DFT results

HSE06 + spin-orbit coupling predicts that an InAs/InAs0.625P0.375 heterostructure grown on InAs(001) has an electron barrier from the first layer into the second of 0.167 eV, a hole barrier from the first layer into the second of 0.091 eV, a theoretical first layer's gap of 0.300 eV and a theoretical second layer's gap of 0.558 eV.
r²SCAN predicts that a-La0.6Be0.4O1.3 on GaN (remark: a learned potential made the glass) has an insulator density of 5.557 g/cm³ and an insulator's optical permittivity of 3.908.